HSE06-D3(BJ)//r2SCAN+rVV10 predicts that the reaction SiHCl2* → SiCl2* + H* (decomposition of an adsorbed fragment; the group's H moves to a surface Ge atom that is two bonds from its site) at the two atoms of one dimer (Ge-SiHCl2 and Ge-H) on otherwise clean Si(001)-2×1, with its top layer of Ge (2.36 nm² cell) (remark: r2SCAN+rVV10 missed its lab check on barriers; a bare dimer is flat rather than buckled in some state; a lower path may exist; a spin crossing wasn't calculated; its electronic state is in doubt; the reference surface relaxed to a lower form) has a barrier height of 1.33 eV and a reverse activation energy of 0.49 eV.
r2SCAN+rVV10 predicts that the reaction PH3(g) → PH2* + H* (dissociative adsorption; PH2 goes to the B atom and H to the Ge atom) at the two atoms of one dimer (bare Ge and bare B) on clean Ge(001)-(2×1) (lateral cell area of 2.56 nm²) (remark: this method missed its lab check on barriers) has a forward reaction barrier from the adsorbed state of 0.93 eV, a transition-state energy relative to the separated reactants of -0.46 eV and a reverse activation energy of 1.06 eV.
rev-vdW-DF2//r2SCAN+rVV10 predicts that the reaction O-H* + O-GaEt2* → (O)2GaEt* + C2H6 (later ligand exchange; following O-H* + GaEt3 → O-GaEt2* + C2H6; the grafted Ga is bonded to one O and one OH of the surface) on hydroxylated bixbyite In₂O₃(111) (3.4 bridging OH nm⁻²) (lateral cell area of 1.78 nm²) (remark: r2SCAN+rVV10 missed its lab check on barriers; a lower path may exist) has a barrier height of 1.65 eV and a reverse activation energy from the adsorbed products of 1.32 eV.
r2SCAN+rVV10 gives the reaction GeH2(g) + Cl* → GeH2Cl* (insertion in a surface bond) at a surface Si atom on chlorine-terminated Si(111) surface (lateral cell size 1.15 nm²) (remark: not checked against measurements; the saddle covers only part of the step; the saddle may be that of another motion) a barrier height ΔE‡ referenced to the adsorbed reactant state of 0.19 eV, a transition-state energy relative to the separated reactants of -0.15 eV, a reverse activation energy of 1.69 eV and an effective activation barrier E_eff (maximum height of any state above any preceding state) of 0.19 eV.
HSE06-D3(BJ)//r2SCAN+rVV10 with a ωB97M-V cluster correction predicts that the reaction O-H* + SiH3Cl → O-SiH3* + HCl (first ligand exchange) on amorphous SiO2 with 4.1 OH per nm² (1.45 nm² cell) (remark: r2SCAN+rVV10 missed its lab check on barriers; one patch of a glass that a learned potential made) has a barrier height ΔE‡ referenced to the adsorbed reactant state of 1.09 eV, a transition-state energy relative to the separated reactants of 0.46 eV, a reverse activation energy relative to the adsorbed products of 1.06 eV and an overall energy barrier including desorption (largest rise from any state to a subsequent one) of 1.09 eV.
r2SCAN on r2SCAN+rVV10 geometries gives the reaction Si-Si + H2S → Si-SH + H-Si of one molecule with one Si-Si bond in a-Si:H supercell of composition H₁₂Si₁₀₈ (hydrogen atomic fraction 10%) (cleaving one typical 2.41 Å bond, attacked Si 4-fold and leaving Si 4-fold coordinated by Si, angles to the bond at the leaving atom 90°, 107° and 118°) (remark: barely checked against measurements; a learned potential made the glass; probably about 0.2 eV too low, to judge by coupled cluster on molecules) a transition-state energy above the molecule's lowest state beside the bond of 1.20 eV.
HSE06-D3(BJ)//r2SCAN+rVV10 gives the etch step I(g) → I (on its neighbour Ge), with the surface's Ge-Ge (the named bond) parted, and Ge-H formed (the first reaction of I• near the Ge-Ge dimer bond of (*Ge)2(*GeH)GeI) on Ge(100)-(2×1), with one H on each dimer atom (1.28 nm² cell) (remark: this method missed its lab check on barriers; a barrierless path may exist; another bond may react more easily; its electronic state is in doubt; semilocal DFT tends to lower or remove radicals' barriers) an intrinsic barrier from the adsorbed state of 0.01 eV and a reverse activation energy of 0.42 eV.
PBE0-D3(BJ) on r2SCAN+rVV10 geometries gives the reaction Mg-O + HF → Mg-F + H-O of one molecule with one Mg-O bond in glassy MgAl₂O₄ (for the bond with the lowest-energy transition state found) (remark: barely checked against measurements; a learned potential made the glass; probably about 0.2 eV too low, to judge by coupled cluster on molecules; the search is unsure in glasses with a metal; the molecule may have easier ways to react; the attacked bond doesn't fully break; includes the molecule's move from another atom, where it may react more easily) a transition-state energy above the molecule's lowest state beside the bond of 0.12 eV.
rev-vdW-DF2//r2SCAN+rVV10 predicts that the etch step *InBr + Br2(g) → *InBr-Br + Br (on 1 As), where Br is shared with In (Br2 splitting its Br-Br bond; once the site has reacted with 1 Br2) on bare InAs(110) (1.57 nm² cell) (remark: not checked against measurements; a barrierless path may exist; a higher saddle may lie on the way; a lower path may exist; the saddle covers only a later part of the step) has an activation energy referenced to the starting configuration of the path of 0.23 eV and a transition-state energy relative to the separated reactants of -2.12 eV.
r2SCAN+rVV10 predicts that the reaction Si-O + CH3OH → Si-OCH3 + H-O of one molecule with one Si-O bond in organosilicate glass (SiCOH) with 25% of the bridging O atoms replaced by CH₂ (Si₃₂C₁₆O₄₈H₃₂ supercell) (for the bond with the lowest-energy transition state found) (remark: barely checked against measurements; the glass is a bond-switching model; probably about 0.2 eV too low, to judge by coupled cluster on molecules) has a transition-state energy above the molecule's lowest state beside the bond of 1.37 eV.
rev-vdW-DF2//r2SCAN+rVV10 gives the ligand transfer F* + SnCl4 → Cl* + SnFCl3, which hands Cl to the added Zr atom (originally bonded to 6 F) on β-ZrF₄(100) with one added ZrF₄ unit (A = 1.54 nm² per surface cell) (remark: r2SCAN+rVV10 missed its lab check on barriers; a higher saddle may lie on the way; the saddle may be that of another motion) an intrinsic barrier from the adsorbed state of 0.16 eV, a transition-state energy relative to the separated reactants of -0.18 eV, a reverse activation energy from the adsorbed products of 0.06 eV and an overall barrier including desorption (largest rise from any state to a later one) of 0.96 eV.
RPBE//r2SCAN+rVV10 predicts that the reaction SiH2(NEt2)2 → SiH2(NEt2)* + NEt2* (dissociative adsorption) on monoclinic-phase HfO₂(-111) with no adsorbates (lateral cell area of 1.31 nm²) (remark: r2SCAN+rVV10 missed its lab check on barriers; a higher saddle may lie on the way) has a forward reaction barrier from the adsorbed state of -0.13 eV, a transition-state energy relative to the separated reactants of 0.97 eV, a reverse activation energy of 0.08 eV and a ΔE‡_overall, largest rise from any state to a subsequent one of 1.11 eV.